First-principles data

According to DFT (PBEsol), V substituting for Pd (site 2 of 2) in D022 NbPd3 in I4/mmm (1 in 27) has an electronic density of states near the Fermi level (within about 0.4 eV) of 0.610 states/eV per atom, a spin polarisation in the vicinity of the Fermi level of 3.95 %, a total magnetic moment per cell of 3.189 μ_B and a largest single-site spin moment (m_max) of 1.820 μ_B.
At the SOGGA level, Ca3PdIn3Ge2 in #157 shows an electronic density of states near the Fermi level (within about 0.4 eV) of 0.347 states/eV per atom.
At the r2SCAN meta-GGA level, InBi in Cmce shows an electronic density of states near the Fermi level (within about 0.4 eV) of 0.541 states/eV per atom.
According to r2SCAN meta-GGA, Hf3TiPd2 in P4mm has an electronic density of states near the Fermi level (within about 0.4 eV) of 0.653 states/eV per atom.